{"formula": "Cd4Pt2InAl", "sg": "P-6m2", "xc": "PET-OMAD-S (machine-learned potential)", "mean atomic volume [A^3/atom]": 19.0}